{"compound": "YCuS2", "space_group": "P212121, orthorhombic", "system": "(001) surface, 6.2 Å film", "method": "HISS", "calculated smallest direct gap [eV]": 3.221}
{"compound": "MnTeMoO6", "system": "2D form", "method": "HSE06", "calculated widest gap near the Fermi level [eV]": 3.396, "calculated gap between filled and empty levels [eV]": 3.396, "largest spin moment on one atom [μB]": 4.425}
{"compound": "ordered PtS1.6Se0.4", "space_group": "P-3m1, trigonal", "system": "substitutional P impurity at the S site (PS) (site 1 of 4), 1 in 24", "method": "HSE06+D3(BJ)", "calculated widest gap near the Fermi level [eV]": 0.218, "calculated gap between filled and empty levels [eV]": 0.000}
{"compound": "Pd2Co2Ni2Ge3", "space_group": "Amm2, orthorhombic", "method": "r2SCAN", "remark": "doubtful", "lattice constant b [Å]": 10.58, "lattice constant c [Å]": 6.227}